Calculated properties

1. BCl3 adsorbed on α-cristobalite SiO2(101) with 4.9 OCH3 per nm², coverage 0.61 per nm², reacted: split into BCl2 (on O) and CH3Cl (with CH3 from the surface, unbound), 1 B-Cl bond opened: r2SCAN+rVV10 (remark: not checked against measurements; other products may be lower) adsorption energy of the reacted state relative to the gas-phase molecule (negative if exothermic) -1.25 eV
2. HBr adsorbed on tetragonal SrTiO3(001) with a hydroxylated SrO termination carrying 3.3 OH shared between two Sr atoms and 3.3 lattice OH per square nanometre, coverage 0.83 per nm², reacted: split into Br (on Sr) and H (on O), 1 Br-H bond opened: RPBE-D3//r2SCAN+rVV10 (remark: not checked against measurements; the real surface's reconstruction is left out; the surface is metastable, as it has a lower form; other products may be lower) adsorption energy of the reacted state relative to the gas-phase molecule (negative if exothermic) -2.13 eV
3. hexafluorobutadiene adsorbed on bare β-Si3N4(0001), coverage 0.67 per nm², reacted: split into C2F3 (on N and Si), C2F2 (on N and Si) and F (on Si), 1 C-C and 1 C-F bonds opened: r2SCAN+rVV10 (remark: not checked against measurements; the surface is metastable, as it has a lower form; other products may be lower) adsorption energy of the reacted state relative to the gas-phase molecule (negative if exothermic) -7.96 eV
4. acetic acid adsorbed on GaN(10-10), with one NH2 on each top Ga and one H on each top N, coverage 1.01 per nm², reacted: split into C2H3O2 (unbound) and H (on N), 1 O-H bond opened: RPBE-D3//r2SCAN+rVV10 (remark: not checked against measurements; other products may be lower) adsorption energy of the reacted state relative to the gas-phase molecule (negative if exothermic) -1.16 eV
5. OH adsorbed on hydroxylated α-Al2O3(0001), with 5.1 terminal OH and 5.1 bridging OH per nm², coverage 0.73 per nm², reacted: OH2 (with H from the surface, on Al): RPBE-D3//r2SCAN+rVV10 (remark: not checked against measurements; other products may be lower) adsorption energy of the reacted state relative to the gas-phase molecule (negative if exothermic) -1.30 eV
6. phenol adsorbed on bare monoclinic ZrO2(-111), coverage 0.75 per nm², reacted: split into C6H5O (on Zr) and H (on O), 1 O-H bond opened: r2SCAN+rVV10 (remark: other products may be lower) adsorption energy of the reacted state relative to the gas-phase molecule (negative if exothermic) -2.22 eV
7. HBr adsorbate on bixbyite In2O3(111) bearing 10.1 F per nm² from fluorination, coverage 0.56 per nm², reacted: split into Br (on In) and H (on F), 1 Br-H bond opened: HSE06-D3//r2SCAN+rVV10 (remark: not checked against measurements; one of several forms of this termination; other products may be lower) adsorption energy of the reacted state relative to the gas-phase molecule (negative if exothermic) -1.85 eV
8. SiF4 on clean monoclinic HfO2(001), coverage 0.95 per nm², reacted: split into SiF3 (on Hf and O) and F (on Hf), 1 Si-F bond opened: ωB97M-V//r2SCAN+rVV10 (remark: not checked against measurements; the surface is metastable, as it has a lower form; other products may be lower) adsorption energy of the reacted state relative to the gas-phase molecule (negative if exothermic) -3.26 eV
9. AlMe2(OiPr) adsorbed on bare β-Ga2O3(010), coverage 0.73 per nm², reacted: split into AlC4H10O (on Ga and O) and CH3 (on Ga), 1 Al-C bond opened: rev-vdW-DF2//r2SCAN+rVV10 (remark: not checked against measurements; counts from the monomer, though the vapour can be largely dimers; the surface is metastable, as it has a lower form; other products may be lower) adsorption energy of the reacted state relative to the gas-phase molecule (negative if exothermic) -5.85 eV
10. TaCl5 on hydroxylated w-ZnO(0001) with 5.6 bridge-bonded OH per nm², coverage 0.92 per nm², reacted: split into TaCl4 (on O and Zn) and Cl (on Zn), 1 Ta-Cl bond opened: r2SCAN+rVV10 (remark: not checked against measurements; the slab has an unscreened polarization field; other products may be lower) adsorption energy of the reacted state relative to the gas-phase molecule (negative if exothermic) -4.99 eV
11. GaMe3 adsorbed on Si(100)-(2×1), with one Br on each dimer atom, coverage 0.85 per nm², reacted: split into GaC2H6Br (with Br from the surface, unbound) and CH3 (on Si), 1 Ga-C bond opened: HSE06-D3//r2SCAN+rVV10 (remark: not checked against measurements; other products may be lower) adsorption energy of the reacted state relative to the gas-phase molecule (negative if exothermic) -1.35 eV
12. acetylacetone (enol) adsorbed on bare diamond(100), with symmetric dimers (2×1), coverage 0.99 per nm², reacted: split into C5H7O2 (on C) and H (on C), 1 O-H bond opened and 1 C-O bond formed: RPBE-D3//r2SCAN+rVV10 (remark: the same calculation in r2SCAN+rVV10 missed its lab check; other products may be lower) adsorption energy of the reacted state relative to the gas-phase molecule (negative if exothermic) -5.35 eV